cubic Nb in Im-3m, cubic, vacancy-trapped hydrogen, equilibrium vacancies, 1 bar H₂, compound formation excluded by PBEsol on rescaled r2SCAN geometries (remark: not checked against measurements) => log10 of the hydrogen solubility (atoms per host atom) at 100 °C -29.3, log10 of the hydrogen solubility (atoms per host atom) at 400 °C -17.3, log10 of the hydrogen solubility (atoms per host atom) at 800 °C -11.7
V2N in P-31m, interstitial H, under 1 bar of H2, if no compound forms by r2SCAN (remark: not checked against measurements) => log10 of the hydrogen solubility (atoms per host atom) at 100 °C -3.0, log10 of the hydrogen solubility (atoms per host atom) at 400 °C -3.5, log10 of the hydrogen solubility (atoms per host atom) at 800 °C -3.6
cubic Ta in Im-3m, cubic, vacancy-trapped hydrogen, equilibrium vacancies, 1 bar H₂, compound formation excluded by RPBE on rescaled r2SCAN geometries (remark: not checked against measurements) => log10 of the hydrogen solubility (atoms per host atom) at 100 °C -33.6, log10 of the hydrogen solubility (atoms per host atom) at 400 °C -19.7, log10 of the hydrogen solubility (atoms per host atom) at 800 °C -13.2
TaB2 in P6/mmm, interstitial H, under 1 bar of H2, if no compound forms by r2SCAN (remark: not checked against measurements; the real crystal is probably full of vacancies, unlike this ideal one) => log10 of the hydrogen solubility (atoms per host atom) at 100 °C -40.3, log10 of the hydrogen solubility (atoms per host atom) at 400 °C -23.9, log10 of the hydrogen solubility (atoms per host atom) at 800 °C -16.3
cubic Cu in Fm-3m, cubic, H interstitial, at 1 bar H₂, assuming no compound formation by PBEsol on rescaled r2SCAN geometries => log10 of the hydrogen solubility (atoms per host atom) at 100 °C -6.8, log10 of the hydrogen solubility (atoms per host atom) at 400 °C -5.2, log10 of the hydrogen solubility (atoms per host atom) at 800 °C -4.5
hexagonal Re in P6₃/mmc, hexagonal, H interstitial, at 1 bar H₂, assuming no compound formation by r2SCAN+rVV10 on rescaled r2SCAN geometries => log10 of the hydrogen solubility (atoms per host atom) at 100 °C -4.2, log10 of the hydrogen solubility (atoms per host atom) at 400 °C -3.8, log10 of the hydrogen solubility (atoms per host atom) at 800 °C -3.6
hexagonal Os in P6₃/mmc, hexagonal, vacancy-trapped hydrogen, equilibrium vacancies, 1 bar H₂, compound formation excluded by RPBE on rescaled r2SCAN geometries (remark: not checked against measurements) => log10 of the hydrogen solubility (atoms per host atom) at 100 °C -47.0, log10 of the hydrogen solubility (atoms per host atom) at 400 °C -27.4, log10 of the hydrogen solubility (atoms per host atom) at 800 °C -18.4
Ru in P63/mmc, H trapped at a vacancy, vacancies in equilibrium, under 1 bar of H2, if no compound forms by r2SCAN (remark: not checked against measurements) => log10 of the hydrogen solubility (atoms per host atom) at 100 °C -38.1, log10 of the hydrogen solubility (atoms per host atom) at 400 °C -22.5, log10 of the hydrogen solubility (atoms per host atom) at 800 °C -15.3
cubic AuAl₂ in Fm-3m, cubic, H interstitial, at 1 bar H₂, assuming no compound formation by PBEsol on rescaled r2SCAN geometries (remark: not checked against measurements) => log10 of the hydrogen solubility (atoms per host atom) at 100 °C -14.9, log10 of the hydrogen solubility (atoms per host atom) at 400 °C -9.3, log10 of the hydrogen solubility (atoms per host atom) at 800 °C -6.6
cubic Mo₃Al in Pm-3n, cubic, H interstitial, at 1 bar H₂, assuming no compound formation by RPBE on rescaled r2SCAN geometries (remark: not checked against measurements) => log10 of the hydrogen solubility (atoms per host atom) at 100 °C -11.6, log10 of the hydrogen solubility (atoms per host atom) at 400 °C -7.8, log10 of the hydrogen solubility (atoms per host atom) at 800 °C -6.0
TiAl3 in I4/mmm, interstitial H, under 1 bar of H2, if no compound forms by r2SCAN (remark: not checked against measurements) => log10 of the hydrogen solubility (atoms per host atom) at 100 °C -5.4, log10 of the hydrogen solubility (atoms per host atom) at 400 °C -4.6, log10 of the hydrogen solubility (atoms per host atom) at 800 °C -4.1
cubic ZrC in Fm-3m, cubic, H interstitial, at 1 bar H₂, assuming no compound formation by RPBE on rescaled r2SCAN geometries (remark: not checked against measurements) => log10 of the hydrogen solubility (atoms per host atom) at 100 °C -14.8, log10 of the hydrogen solubility (atoms per host atom) at 400 °C -9.6, log10 of the hydrogen solubility (atoms per host atom) at 800 °C -7.2
hexagonal NbN in P-6m2, hexagonal, H interstitial, at 1 bar H₂, assuming no compound formation by r2SCAN+rVV10 on rescaled r2SCAN geometries (remark: not checked against measurements) => log10 of the hydrogen solubility (atoms per host atom) at 100 °C -13.4, log10 of the hydrogen solubility (atoms per host atom) at 400 °C -9.1, log10 of the hydrogen solubility (atoms per host atom) at 800 °C -7.2
Ti2AlC in P63/mmc, interstitial H, under 1 bar of H2, if no compound forms by RPBE on rescaled r2SCAN geometries (remark: not checked against measurements) => log10 of the hydrogen solubility (atoms per host atom) at 100 °C -3.0, log10 of the hydrogen solubility (atoms per host atom) at 400 °C -3.3, log10 of the hydrogen solubility (atoms per host atom) at 800 °C -3.3
tetragonal Ti₂N in P4₂/mnm, tetragonal, H interstitial, at 1 bar H₂, assuming no compound formation by PBEsol on rescaled r2SCAN geometries (remark: not checked against measurements; beyond the dilute limit, so only a formal value) => log10 of the hydrogen solubility (atoms per host atom) at 100 °C 4.8, log10 of the hydrogen solubility (atoms per host atom) at 400 °C 1.0, log10 of the hydrogen solubility (atoms per host atom) at 800 °C -0.7